Simulation summary

Calculations on pyrite-type OsO2 with DFT (r2SCAN) yield a nearest neighbours (Os–O) of 2.00 Å.
With DFT (r2SCAN), we obtain for Rb3CsP2O7 (C2/m) a nearest neighbours (P–O) of 1.52 Å, a nearest neighbours (Rb–O) of 2.81 Å and a nearest neighbours (Cs–O) of 2.98 Å.
Calculations on ScPdSn2 (P4/mmm) with DFT (r2SCAN) yield a nearest neighbours (Pd–Sn) of 3.02 Å and a nearest neighbours (Sc–Sn) of 3.02 Å.
Calculations on LiAcNp2N4 (Cmcm) with DFT (r2SCAN) yield a nearest neighbours (Li–N) of 1.98 Å, a nearest neighbours (Np–N) of 2.26 Å and a nearest neighbours (Ac–N) of 2.68 Å.
With DFT (r2SCAN), we obtain for Fe2BaP4 (I4/mmm) a nearest neighbours (Fe–P) of 2.18 Å and a nearest neighbours (Ba–P) of 3.24 Å.
Calculations on AgPtSrBa (Amm2) with DFT (r2SCAN) yield a nearest neighbours (Pt–Ag) of 2.87 Å, a nearest neighbours (Sr–Ag) of 3.22 Å and a nearest neighbours (Ba–Pt) of 3.29 Å.
With DFT (r2SCAN), we obtain for Sn2Ir2Ba (I4/mmm) a nearest neighbours (Ir–Sn) of 2.62 Å and a nearest neighbours (Ba–Sn) of 3.56 Å.
Calculations on In4MgSc3 (I4/mmm) with DFT (r2SCAN) yield a nearest neighbours (Sc–In) of 3.09 Å and a nearest neighbours (Mg–In) of 3.13 Å.
Calculations on Be2ThBa2As4 (C2/m) with r2SCAN+rVV10 yield a nearest neighbours (Be–As) of 2.33 Å, a nearest neighbours (Th–As) of 2.92 Å and a nearest neighbours (Ba–As) of 3.28 Å.
Calculations on Sc2PdPt2Zn (Ibam) with DFT (r2SCAN) yield a nearest neighbours (Pt–Zn) of 2.62 Å, a nearest neighbours (Pd–Zn) of 2.69 Å and a nearest neighbours (Sc–Pt) of 2.69 Å.
Calculations on TlK2GeBr5 (Cmc2_1) with r2SCAN+rVV10 yield a nearest neighbours (Ge–Br) of 2.50 Å, a nearest neighbours (Tl–Br) of 3.07 Å and a nearest neighbours (K–Br) of 3.23 Å.
Calculations on KNa2TaO4 (I-42m) with DFT (r2SCAN) yield a nearest neighbours (Ta–O) of 1.86 Å, a nearest neighbours (Na–O) of 2.29 Å and a nearest neighbours (K–O) of 2.81 Å.